First-principles data

Cd(Mg) in Mg₂C (Fm3̄m, no. 225) (1 in every 32 substituted) was studied in r²SCAN, where its substitution energy equals 1.22 eV. Within HSE, In(Hg) in MgHgZn₂S₄ (I4̄2m, no. 121) (1 in every 4 substituted) (remark: doubtful: it includes the strain energy of another functional's geometry) is found to have a substitution energy of 0.52 eV. Within PET-OMat-S (machine-learned potential), Pt substituting for Ir (next to 6 Ir, 2 Ru and 5 Si) in RuIr3Si2 (Pmc21) (1 in 12) is found to have a substitution energy of 0.01 eV. Within GGA-PBEsol, Pt substituting for Pd in TiPdSi (Pnma) (1 in 8) is found to have a substitution energy of -0.48 eV.